Simulation summary

With HSE06, we obtain for a P dopant on a Sn site (next to 2 Si and 2 Sn) in orthorhombic Ge8SiSn3 [Pmm2, orthorhombic] (on 1 of 12 sublattice sites) a calculated energy gap between occupied and unoccupied states of 0.000 eV.